MgZnSi2N4 (space group I-4, tetragonal) was studied in DFT (r2SCAN), where its average volume per atom equals 10 A^3/atom. the palladium magnesium oxide Pd3MgO6 (space group Cmmm, orthorhombic) was studied in DFT (r2SCAN), where its wavenumber of the lowest-lying optical phonon at the Brillouin zone centre (negative if imaginary) equals 154.6 1/cm, its lattice thermal conductivity (κxx + κyy + κzz)/3 at 300 K equals 27.64 W/m·K and its orientation-averaged phonon thermal conductivity at 300 K for isotopically pure material equals 28.86 W/m·K. Within DFT (PBEsol), ZnPdPtSi2 (space group C2) is found to have a density of electronic states g(E) within roughly 0.4 eV on either side of the Fermi level of 0.298 states/eV per atom, a maximum zone-centre phonon frequency ω_max of the modelled cell of 419.1 1/cm and an E_mix (ref. ZnPt2Si2 and ZnPd2Si2, both C2/m) of -6.158 meV atom⁻¹. Within r²SCAN+SOC, intermetallic VNi (space group P4/mmm, tetragonal) is found to have a density of electronic states g(E) within roughly 0.2 eV on either side of the Fermi level of 0.862 states/eV per atom. Within hybrid DFT (HSE06), Pb6S5Se (space group P-3m1) is found to have a formation energy from the elements of -0.6 eV atom⁻¹. LaPbO2Br (space group I4mm, tetragonal) was studied in r²SCANh, where its calculated band gap equals 4.0 eV. AlPS2TeSe (space group P1, triclinic) was studied in B3LYP, where its calculated Eg^dir equals 2.745 eV. Ba2CN2O (space group R-3m, rhombohedral) was studied in DFT (r2SCAN), where its calculated Eg^dir equals 3.298 eV. Within optPBE-vdW, intermetallic Ag5Cu (space group P-3m1, trigonal) is found to have a formation energy from the elements of 0.0 eV atom⁻¹. the sodium lithium zirconium oxide Na2Li2ZrO4 (space group C2/m, monoclinic) was studied in DFT (r2SCAN), where its formation energy from the elements equals -2.6 eV atom⁻¹. Within B3LYP, HgCd2STe2 (space group Cm, monoclinic) is found to have a calculated band gap of 1.1 eV. intermetallic PdAuAgSn2 (space group P3m1, trigonal) (same cell size and shape as PdAuCuSn2) was studied in DFT (PBEsol), where its c-axis resistivity scaling figure of merit (ρ0λ) equals 20.99 10⁻¹⁶ Ω m².